First-principles data

According to r2SCANh, YAu8Sc7S16 in Pm has a calculated band gap with SOC of 2.33 eV, a theoretical density of 6.11 g/cm³ and an energy relative to competing phases of 68 meV atom⁻¹.